Computed values

| Crystal | Symmetry | Functional | Magnetic moment per atom [μB per atom] |
|---|---|---|---|
| NbMoTi2O8 | C222 | DFT (PBEsol) | 0.21 |